| Crystal | Symmetry | Theory | Result |
|---|---|---|---|
| monoclinic AsFeLi4O6 | C2 | r2SCAN+U | number of 2p electrons per oxygen atom in filled states 5.2; band center ε_2p − E_VBM of occupied O states -2.79 eV |
| C10H24N2NiO6 | C2 | r2SCAN+rVV10 shifted to the HSE06 gap | optical absorption edge at 1 μm⁻¹ (direct transitions only) 5.94 eV; computed excess of the optical onset over the energy gap 0.39 eV; optical absorption edge at 10 μm⁻¹ (direct transitions only) 7.19 eV; α_direct at λ = 589 nm 0.00 per μm; ideal solar cell efficiency for a 0.5 μm thick absorber with direct absorption only 0.0 % |
| monoclinic K2NpSc2Se6 | C2/m | HSE06 | computed band gap 2.29 eV |
| orthorhombic CuGa2Y | Cmmm | r²SCAN | second-order elastic constant C11 188 GPa; second-order elastic constant C12 68.4 GPa; second-order elastic constant C13 39.8 GPa; second-order elastic constant C22 158 GPa; second-order elastic constant C23 82.1 GPa; second-order elastic constant C33 138 GPa |
| tetragonal AcNaO4Ti | P4/nmm | r2SCAN shifted to the HSE06 gap | optical absorption edge at 1 μm⁻¹ (direct transitions only) 4.38 eV; computed excess of the optical onset over the energy gap 0.19 eV; optical absorption edge at 10 μm⁻¹ (direct transitions only) 5.29 eV; α_direct at λ = 589 nm 0.00 per μm; ideal solar cell efficiency for a 0.5 μm thick absorber with direct absorption only 0.0 % |
| monoclinic As4Br16Ga4Hg11 | C2/m | r2SCAN+rVV10 | density 6.05 g cm⁻³ |
| orthorhombic Ag6InZn5 | Cmmm | r²SCAN | main component Vzz of the EFG tensor at In -1.42 ×10²¹ V/m²; asymmetry parameter η of the In EFG tensor 0.72; magnitude of e²qQ/h at the In site 26.6 MHz; highest In NQR frequency 4.24 MHz |
| orthorhombic AgO5RhSr2 | Cmcm | r²SCAN | g(EF) 0.32 per eV per atom |